{"formula": "Ag3GeTe4", "sg": "Pmn21", "xc": "HSE", "electronic density of states near the Fermi level (within about 0.4 eV) [states/eV per atom]": 0.384}
{"formula": "HfIrAl2", "sg": "Cmcm", "xc": "GGA-PBEsol", "incompressibility [GPa]": 156}
{"formula": "Au2Pd2V", "sg": "I4/mmm", "case": "(110) slab, 7.8 Å film", "xc": "LDA", "remark": "doubtful: it includes the strain energy of another functional's geometry", "surface formation energy [J m⁻²]": 1.90}
{"formula": "Ga4In2S5Se", "sg": "Cm", "xc": "PET-MAD-S 1.6+D3(BJ) (machine-learned potential)", "mean atomic volume [Å³/atom]": 23.6}